GeO7SiY2 [Cm, No. 8] by WC (remark: doubtful: it includes the strain energy of another functional's geometry) → E_f -2.98 eV atom⁻¹
Mo2Se6W [P3m1, No. 156] by rev-vdW-DF2 → E_f -0.64 eV atom⁻¹